DFT results

According to r2SCAN, tetragonal BaFe₂HfO₆ (P4/mmm) has a net magnetization of 0.8 Bohr magnetons per atom. According to PBEsol, tetragonal ordered K₀.₅Na₀.₅TaS₃ (P4/mmm) (pressure: 8 GPa) has a volume strain ε_V of -7.299 %.